Simulation summary

Q: What does r2SCAN+rVV10 with HSE06 band edges give for an Al(111) contact on MgSiN₂(100) (remark: this method failed a lab check: a barrier's change between two metals on one substrate)?
A: The electron barrier is 2.69 eV and the hole barrier is 2.89 eV.